GaCuAg (P6̄m2, No. 187), neutral interstitial B, 36-atom host supercell, chemical potentials taken from the elemental phases by DFT (r2SCAN) → E_form 2.26 eV
PtFeTiLi (F4̄3m, No. 216) by PET-OMat-S (machine-learned potential) → incompressibility 100 GPa
Ir₆NbTi₅ (Immm, No. 71), neutral interstitial N, simulation box of 24 atoms by DFT (r2SCAN) → maximum host-atom displacement 0.156 Å
lead(II,IV) oxide (Pb₃O₄) (Pbam, No. 55) by hybrid DFT (HSE06) → lattice parameter a 7.144 Å, lattice constant b 9.944 Å, c 3.438 Å, crystallographic density D_x 9.321 g/cm^3, average nearest-neighbor distance ⟨d_NN⟩ 2.204 Å, minimum nearest-neighbour distance 2.143 Å; vs measured: Pb3O4 (minium, P42/mbc): density 8.926 g/cm³ (298 K, X-ray density)
Ga₃Ba₄Ge (Pmm2, No. 25), neutral Ge vacancy, simulation box of 32 atoms by DFT (r2SCAN) → maximum host-atom displacement 0.154 Å
A15 PtNb₃, Ge at the Nb position, site fraction 1/24 by DFT-PBEsol → substitution energy -0.08 eV
zincblende zinc sulphide, Ta at the Zn position, site fraction 1/27 by DFT (LDA) (remark: doubtful: the moment doesn't fit the electron count, so bands are partly filled on this k-mesh) → total magnetization of the cell 1.252 μ_B, max. atomic spin moment m_s 0.701 μ_B
Bi2S2Te (R-3m), sheet, 2 layers by r2SCAN+rVV10 → electron affinity 4.90 eV
InKSe (Cmcm, No. 63), (001) slab, 13.0-Å-thick slab by optB88-vdW → valence band maximum below the vacuum level 3.71 eV
NbZrSi (Pnma, No. 62), (010) slab, 7.2-Å-thick slab by DFT (r2SCAN) → work function 3.52 eV
Mg4ZrAg5 (P4/mmm), (110) surface, 4.5 Å film by hybrid DFT (HSE06) (remark: doubtful: it includes the strain energy of another functional's geometry) → surface energy 0.99 J/m^2
ZrTiNb2N4 (P3m1) by DFT (r2SCAN) → ΔE_f -1.56 eV/atom
AgAu₄La₂Ge₃ (P4̄m2, No. 115), neutral Ge antisite on the Au site (site 2 of 3), 30-atom host supercell, chemical potentials taken from the elemental phases by r2SCAN-L (remark: doubtful: it includes the strain energy of another functional's geometry) → E_form 0.84 eV
Mg2CdZnTe4 (R3m), (11-20) surface, 6.7 Å film by HISS → electron affinity 3.24 eV
Pt2CoNi3Cu6 (Cm) by MACE-MPA-0 (machine-learned potential) → G_Hill 60.21 GPa, VRH Young's modulus 161.3 GPa, maximum zone-centre vibrational frequency of the computational cell 239.8 cm-1, E_mix (ref. PtNi₂Cu₃ and PtCo₂Cu₃, both Amm2) 3.048 meV/atom, ν_H 0.339, polycrystalline P-wave velocity 4.694 km s⁻¹
CoCu2Al4 (C2/m), Ag substituting for Cu, 1 in 10 by DFT (r2SCAN) → lattice parameter a 8.400 Å, lattice constant b 2.785 Å, c 8.028 Å, average distance from the dopant site to its 12 nearest neighbors 2.741 Å, relative variation of the volume per atom 1.403 %